Computed values

With DFT-r2SCAN, we obtain for cubic PtCr3 in Pm-3n, cubic (600 K) a median free path (heat carriers) of 21 nm, a median speed (heat carriers) of 2.4 km/s and a median lifetime (heat carriers) of 9.0 ps.

With r²SCAN+rVV10, we obtain for RhGeTe3 in R-3 (at 300 K) a median speed (heat carriers along the worst direction) of 1.1 km/s and a median lifetime (heat carriers along the worst direction) of 130 ps.